r²SCAN+SOC run on B1 Se4 Y5 (I4/m, no. 87), indium substitutional on yttrium (InY) (next to 2 B and 4 Se), 1 out of 15 (remark: doubtful: it includes the strain energy of another functional's geometry) finished: substitution energy = 3.75 eV
LDA run on Pb1 Te3 (P4/nmm, no. 129), aluminum substitutional on lead (AlPb), 1 out of 8 finished: substitution energy = 0.07 eV